According to SevenNet-l3i5 (machine-learned potential), Sn5Si3 in P-43m has a cell volume per atom of 29.6 Å^3/atom.

At the PBEsol level, the (11-20) surface of hcp Y in P63/mmc (5.4 Å film) shows an electron work function of 2.94 eV. As measured, Y (hcp, P63/mmc) has a work function of 3.1 eV (polycrystal).

According to PET-OMat-S (machine-learned potential), the (100) face of InGa2N3 in Cmc2_1 (film 14.9 angstroms in thickness) has a γ_surf of 1.51 J/m2.

At the PBE level, Ba2TiRuO6 in P4/mmm shows a lattice parameter a of 4.005 angstrom and a c of 8.090 angstrom.

At the optB88-vdW level, a neutral C-on-N antisite (C_{N}) (site 2 of 2) in Ti4CN3 in R-3m (32-site supercell, all Δμ = 0 relative to the elemental phases) (remark: doubtful: it includes the strain energy of another functional's geometry) shows a formation energy of 1.86 eV.

According to r2SCAN, the (11-20) face of Ga2AlP2As in P3m1 (film 7.9 angstroms in thickness) has an ionization potential (IP) of 5.61 eV.

According to PET-OMAD-S (machine-learned potential), the (11-20) surface of 2H-CuGaO2 in P63/mmc (6.0 Å film) has a γ_surf of 0.99 J/m2.

According to PBE, the (110) face of cubic TiH2 (film 14.1 angstroms in thickness) has an electron work function of 3.17 eV.

According to PBEsol, the (10-10) face of GaN (film 8.3 angstroms in thickness) has an average distance from each atom to its closest neighbor of 1.874 angstrom, a z_max − z_min of the slab's atomic positions of 6.389 angstrom and a shortest interatomic distance d_min of 1.812 angstrom.

At the r2SCAN level, K5BaSrSb3 in I-4m2 shows an E_f of -0.78 eV/atom.

According to PBE+D3(BJ), a 2D sheet of InGaSe2 in P6_3mc (number of layers: 3) has an energy of cleavage of 0.31 J/m2.

At the SevenNet-l3i5 (machine-learned potential) level, the (010) face of WMoGeSi3 in Amm2 (film 4.6 angstroms in thickness) shows a γ_surf of 1.25 J/m2.